Computed values

1. α-cristobalite SiO2(101) surface with 4.9 NH2/nm², reaction N-H* + AlMe3 → N-AlMe2* + CH4 (first ligand exchange), calculated in a cell of 1.63 square nanometers: transition-state theory on HSE06-D3(BJ)//r²SCAN+rVV10 (remark: r2SCAN+rVV10 missed its lab check on barriers; the surface is metastable, as it has a lower form) log10 of the first-order rate constant in s⁻¹ for barrier crossing from the adsorbed state at 100 °C -4.1, log10 of the first-order rate constant in s⁻¹ for barrier crossing from the adsorbed state at 200 °C -0.7, log10 of the first-order rate constant in s⁻¹ for barrier crossing from the adsorbed state at 300 °C 1.5, log10 of the first-order rate constant in s⁻¹ for barrier crossing from the adsorbed state at 400 °C 3.0
2. otherwise clean Si(001)-2x1 strained in plane by +3.0%, reaction H* + H* → H2(g) (recombinative desorption) at the two atoms of one dimer (Si-H and Si-H), cell cross-section 2.51 nm² parallel to the surface: transition-state theory on r²SCAN+rVV10 (remark: this method missed its lab check on barriers) log10[k(400 °C)/s⁻¹] -4.6, log10[k(600 °C)/s⁻¹] -0.5, log10[k(800 °C)/s⁻¹] 2.2, log10[k(1000 °C)/s⁻¹] 4.0
3. otherwise clean Si(001)-(2×1) with all first-layer atoms being Ge, reaction PH* → P* + H* (decomposition of an adsorbed fragment; the group's H moves to a surface Ge atom that is two bonds from its site) bridging the two atoms of one dimer (Ge and Ge), cell cross-section 2.36 nm² parallel to the surface: transition-state theory on RPBE//r²SCAN+rVV10 (remark: r2SCAN+rVV10 missed its lab check on barriers) log10[k(400 °C)/s⁻¹] 2.8, log10[k(600 °C)/s⁻¹] 5.1, log10[k(800 °C)/s⁻¹] 6.6, log10[k(1000 °C)/s⁻¹] 7.6